TaB4 [P6_3/mmc] was studied in RPA@r²SCAN, where its formation energy from the elements equals -0.23 eV atom⁻¹. MgCu6In [P-6m2] was studied in DFT (LDA), where its formation energy from the elements equals -0.03 eV atom⁻¹. ZnTa2O6 [C2] was studied in AM05 (remark: doubtful: it includes the strain energy of another functional's geometry), where its formation energy from the elements equals -2.43 eV atom⁻¹. Within mBEEF, β-Nb2C [P-31m] is found to have a formation energy from the elements of -0.54 eV atom⁻¹. Measurements on Nb2C (β) find a formation enthalpy of -195 kJ/mol (298.15 K). Within DFT (LDA), CdBePH [P3m1] is found to have a formation energy from the elements of 0.04 eV atom⁻¹. Sr2AgAuO4 [C2/m] was studied in DFT-r2SCAN, where its formation energy from the elements equals -1.65 eV atom⁻¹. Within TPSS, Ca3GaO [Pm-3m] is found to have a formation energy from the elements of -1.41 eV atom⁻¹. HfVGe2 [Imm2] was studied in DFT-PBEsol, where its formation energy from the elements equals -0.17 eV atom⁻¹. Within MACE-MPA-0 (machine-learned potential), RuSe2 [P4_2/mnm] is found to have a formation energy from the elements of -0.16 eV atom⁻¹. In experiments on RuSe2 (Pa-3), the formation enthalpy is -38.6 kcal/mol (298 K). CsScTe2 [R3m] was studied in PET-OMat-S+D3(BJ) (machine-learned potential), where its formation energy from the elements equals -1.25 eV atom⁻¹. Within rVV10, ScBr2Cl [P1] is found to have a formation energy from the elements of -2.13 eV atom⁻¹. Within PET-OMat-S (machine-learned potential), Na2HgGeSSe3 [Cm] is found to have a formation energy from the elements of -0.60 eV atom⁻¹. CsRbSrSe2O8 [R3m] was studied in MS1, where its formation energy from the elements equals -1.64 eV atom⁻¹. Mg3ZnHg2O6 [Pm] was studied in DFT-r2SCAN, where its formation energy from the elements equals -1.86 eV atom⁻¹. Within OFR2, Sc2HfSnC [P4/mmm] is found to have a formation energy from the elements of -0.77 eV atom⁻¹. LiBa2SbO [P4/mmm] was studied in MACE-MPA-0 (machine-learned potential), where its formation energy from the elements equals -1.53 eV atom⁻¹. Cs2TaSCl5 [I4mm] was studied in DFT-PBEsol, where its formation energy from the elements equals -1.70 eV atom⁻¹. MgScZr2 [P4mm] was studied in DFT-PBEsol, where its formation energy from the elements equals -0.01 eV atom⁻¹. Within DFT-HSE06, CaIr2SiSn [I4mm] is found to have a formation energy from the elements of -0.78 eV atom⁻¹. Within DFT-r2SCAN, ordered Ga0.75Al0.25Sb [Pm] is found to have a formation energy from the elements of -0.23 eV atom⁻¹. Within DFT-r2SCAN, Pb6CdSe7 [I4/mmm] is found to have a formation energy from the elements of -0.67 eV atom⁻¹. Within vdW-DF-cx, SrZnO2 [Pnma] (remark: doubtful: it includes the strain energy of another functional's geometry) is found to have a formation energy from the elements of -2.26 eV atom⁻¹. Within r²SCAN+D3(BJ)-ATM, Na2CdSnSe4 [I-4] (remark: doubtful: it includes the strain energy of another functional's geometry) is found to have a formation energy from the elements of -0.88 eV atom⁻¹. Within optB88-vdW, Sr4Zn [I4/m] is found to have a formation energy from the elements of -0.10 eV atom⁻¹.